Simulation summary

We ran HSE12s on orthorhombic Sc₂ZrN₃ (space group Immm) (remark: without LO-TO splitting) and found that its highest phonon wavenumber at q = 0 (without LO–TO splitting) is 577 cm^-1.